Calculated properties

| Compound | System | Method | Remark | log10 of the probability of reaction per impinging gas molecule at 300 °C, provided the layer does not block it |
|---|---|---|---|---|
| HCOOH* dissociation to HCOO* + H* on F/Mo(110) with 10.7 F atoms/nm² | supercell area of 1.12 nm² | harmonic transition-state theory on optB88-vdW//rev-vdW-DF2 | the same calculation in rev-vdW-DF2 missed its lab check on clean surfaces' barriers; the layer has a lower arrangement that the search missed; the barrier may be too high, as the path starts above the reactants' lowest state; any barrier to entering the layer is left out | 0.0 |
| reaction Ru(EtCp)2* → Ru(EtCp)* + (EtCp)* on Ru(0001) precovered with 0.6 (EtCp) per nm² | supercell area of 1.59 nm² | harmonic transition-state theory on r2SCAN+rVV10//rev-vdW-DF2 | the same calculation in rev-vdW-DF2 missed its lab check on clean surfaces' barriers; any barrier to entering the layer is left out; DFT didn't follow the whole path; may be too fast, as any rise to the separated fragments isn't counted | -1.8 |